DFT results

Q: What does DFT (PBEsol) give for MnP-type WP(110) in Pnma, orthorhombic (5.6 Å slab)?
A: The density of states N(E) averaged over approximately E_F ± 0.2 eV is 0.566 states/eV per atom.

Task: estimate the optB88-vdW result for the (100) surface of CuAsSe in Pnma (11.6 Å film).
Answer: density of states N(E) averaged over approximately E_F ± 0.2 eV 0.053 states/eV per atom

Task: estimate the N12 result for intermetallic Pt₃Cu₂ in R3̄m, rhombohedral.
Answer: density of states N(E) averaged over approximately E_F ± 0.2 eV 0.788 states/eV per atom

Q: What does DFT (PBEsol) give for the (010) surface plane of güggenite (MgCu₂O₃) (9.3 Å slab)?
A: The density of states N(E) averaged over approximately E_F ± 0.2 eV is 0.612 states/eV per atom.

Task: estimate the DFT (PBEsol) result for intermetallic Fe₃Ga₂ in R3̄m, rhombohedral.
Answer: density of states N(E) averaged over approximately E_F ± 0.2 eV 0.662 states/eV per atom, near-E_F spin polarization -38.42 %, G_VRH 29.83 GPa, E_VRH 83.66 GPa, single-crystal elastic constant C11 274.2 GPa and single-crystal elastic constant C12 145.1 GPa

Task: estimate the HSE06+D3(BJ) result for a 2D slab of hafnium titanium vanadium selenide HfTiVSe₆ in Cm, monoclinic (2-layer slab).
Answer: density of states N(E) averaged over approximately E_F ± 0.2 eV 0.192 states/eV per atom, near-E_F spin polarization 33.70 % and largest atomic spin magnetic moment 1.711 μB

Q: What does r2SCAN meta-GGA give for a thin (100)-oriented layer of strontium palladium antimonide SrPd₂Sb₂ (thickness ≈ 14 Å)?
A: The density of states N(E) averaged over approximately E_F ± 0.2 eV is 0.449 states/eV per atom.

Task: estimate the r2SCAN meta-GGA result for intermetallic MgZrAl(101̄0) in P6̄2m, hexagonal (13.6 Å slab).
Answer: density of states N(E) averaged over approximately E_F ± 0.2 eV 0.768 states/eV per atom